Within r2SCAN+SOC, the (100) face of tetragonal Zn2In3 in P4/mbm, no. 127 (3.6 Å film) (remark: doubtful) is found to have a work function of 3.99 eV.
Within HSE03, the (11-20) face of rhombohedral Pt3Ni in R-3m, no. 166 (6.8 Å film) is found to have a work function of 4.80 eV.
Within vdW-DF-cx, a (001) surface slab of Y3Cu2Zn4 (about 8 Å thick (on the ordered crystal's own axes), with La for the outermost Y) is found to have a work function of 2.40 eV.
A (001) surface slab of ZrGa2Al3 (about 12 Å thick (on the ordered crystal's own axes), with In for the outermost Al) was studied in N12, where its work function equals 3.66 eV.
Within r2SCAN+SOC, the (100) face of tetragonal WRhNi6 in I4/mmm, no. 139 (3.6 Å film) (remark: doubtful) is found to have a work function of 4.87 eV.
Within PBEsol+D3(BJ), the (100) face of tetragonal NpAsS in P4/nmm, no. 129 (7.6 Å film) is found to have a work function of 3.78 eV.
A (100) surface slab of In2Te (about 9 Å thick, with Au for the outermost In) was studied in r²SCAN, where its work function equals 4.93 eV.
The (10-10) face of hexagonal FeGa2Al6 in P-62m, no. 189 (18.2 Å film) was studied in WC, where its work function equals 4.26 eV.